Simulation summary

triclinic Al7W12MoO48 (P1, #1) by r²SCAN (remark: the magnetic order is undecided) -> maximum atomic magnetic moment μ_max 1.49 Bohr magnetons, saturation magnetisation μ_0M_s 0.03 T, E(lowest non-FM order) − E(FM) 0.0 meV per magnetic atom
orthorhombic ScMoO4 (Pbcn, #60), V_{Sc}^{0} by r²SCAN -> vacancy-induced change in total magnetic moment 0.02 Bohr magnetons